Computed values

[PBE+U] KMnFeF6 (C2/c): ΔE_f = -2.88 eV per atom
[GGA-PBEsol] BaSrFeBiO6 (F-43m) (remark: not the ground state): ΔE_f = -1.90 eV per atom
[PET-OMat-S+D3(BJ) (machine-learned potential)] MgSiN2 (P3m1): ΔE_f = -1.00 eV per atom
[BLYP] Ba4MgZr5O15 (Cmmm) (remark: doubtful: it includes the strain energy of another functional's geometry): ΔE_f = -3.39 eV per atom
[GGA-PBE] Mg4SnO5 (R-3m): ΔE_f = -2.23 eV per atom
[WC] AlBP2 (P3m1) (remark: doubtful: it includes the strain energy of another functional's geometry): ΔE_f = -0.22 eV per atom
[GGA-PBE] Ag2LaPS4 (C2/m) (remark: doubtful: it includes the strain energy of another functional's geometry): ΔE_f = -0.57 eV per atom
[r²SCAN] zinc-blende SiGe: ΔE_f = 0.02 eV per atom
[MS2] Nb2S3Se (P3m1) (remark: doubtful: it includes the strain energy of another functional's geometry): ΔE_f = -1.06 eV per atom
[GGA-PBE] HfSn2SiO8 (C2/m): ΔE_f = -2.28 eV per atom
[WC] FeHf2NbO8 (Cmm2) (remark: doubtful: it includes the strain energy of another functional's geometry): ΔE_f = -2.77 eV per atom
[GGA-PBE] In4B3P7 (R3m): ΔE_f = 0.14 eV per atom
[PW91] In3Ga3As5Sb (Pm) (remark: doubtful: it includes the strain energy of another functional's geometry): ΔE_f = -0.25 eV per atom
[GGA-PBEsol] ScTa2V (Pmm2) (remark: doubtful: it includes the strain energy of another functional's geometry): ΔE_f = 0.28 eV per atom
[GGA-PBEsol] Nb6WC2As5 (P3m1): ΔE_f = -0.43 eV per atom
[WC] Pb2AlNbO6 (Pmm2) (remark: doubtful: it includes the strain energy of another functional's geometry): ΔE_f = -2.20 eV per atom
[GGA-PBEsol] YPt2Si2 (I4/mmm): ΔE_f = -1.09 eV per atom
[SevenNet-0 (machine-learned potential)] IrAu3N (Pm-3m): ΔE_f = 1.12 eV per atom
[MACE-MPA-0 (machine-learned potential)] Ba4PbZr5O15 (Cmmm): ΔE_f = -3.21 eV per atom
[LAK] Li3Al2As2 (C2/m) (remark: doubtful: it includes the strain energy of another functional's geometry): ΔE_f = -0.24 eV per atom
[GGA-PBE] SrCa4Co5 (P21/m): ΔE_f = 0.17 eV per atom
[PET-OMat-S (machine-learned potential)] MoTaSe2Te2 (P3m1) (remark: doubtful: it includes the strain energy of another functional's geometry): ΔE_f = -0.50 eV per atom
[GGA-PBEsol] InScN2 (Pna21): ΔE_f = -0.89 eV per atom
[GGA-PBE] Mg2SnGeO6 (R3): ΔE_f = -2.08 eV per atom
[PET-OMAD-S (machine-learned potential)] In4BAsSb4 (R3m): ΔE_f = 0.15 eV per atom
[rVV10] HgGeSe2 (P-6m2): ΔE_f = 0.03 eV per atom
[GGA-PBE] Cd2PI (P3m1): ΔE_f = -0.30 eV per atom
[vdW-DF-cx] CoAlNi (P3m1): ΔE_f = -0.14 eV per atom
[GGA-PBEsol] Pt2GeSi (P21): ΔE_f = -0.46 eV per atom
[r²SCAN+D3(BJ)-ATM] Ti2SeS (P-6m2): ΔE_f = -1.47 eV per atom
[GGA-PBE] MoNiSi (F-43m) (remark: doubtful: it includes the strain energy of another functional's geometry): ΔE_f = 0.02 eV per atom
[PET-OMat-S (machine-learned potential)] YTaSe4 (P-6m2) (remark: doubtful: it includes the strain energy of another functional's geometry): ΔE_f = -0.90 eV per atom